Computed values

rev-vdW-DF2 with spin-orbit coupling gives a 5-layer stack of BN in Ab Ca Ab Bc Cb stacking (atomic planes listed from the bottom, A/B/C for anions and a/b/c for cations) (remark: not checked against measurements) a mean on-site electrostatic potential of layer 2 with respect to that of layer 1 (layers labeled from the bottom) of -102.9 mV, a mean on-site electrostatic potential of layer 3 with respect to that of layer 2 (layers labeled from the bottom) of 137.8 mV, a mean on-site electrostatic potential of layer 4 with respect to that of layer 3 (layers labeled from the bottom) of 138.1 mV and a mean on-site electrostatic potential of layer 5 with respect to that of layer 4 (layers labeled from the bottom) of -24.3 mV.
HSE06 on r2SCAN+rVV10 geometries predicts that few-layer MoS₂ (N = 6, stacking order AbA BcB AbA BcB AbA BcB) (atomic planes listed from the bottom, A/B/C for anions and a/b/c for cations) (remark: not checked against measurements) has a mean on-site electrostatic potential of layer 2 with respect to that of layer 1 (layers labeled from the bottom) of -42.0 mV, a mean on-site electrostatic potential of layer 3 with respect to that of layer 2 (layers labeled from the bottom) of 50.0 mV, a mean on-site electrostatic potential of layer 4 with respect to that of layer 3 (layers labeled from the bottom) of -50.0 mV, a mean on-site electrostatic potential of layer 5 with respect to that of layer 4 (layers labeled from the bottom) of 49.3 mV and a mean on-site electrostatic potential of layer 6 with respect to that of layer 5 (layers labeled from the bottom) of -55.6 mV.